DFT (PBEsol) predicts that a CuInP2S6-type monolayer of CuInP2S6 (at -1% biaxial strain, relaxed from a polar start, dipole pointing up) (remark: the same calculation in r2SCAN+rVV10 missed its lab check) has a height of the mobile cation above the layer's middle of 1.375 Å.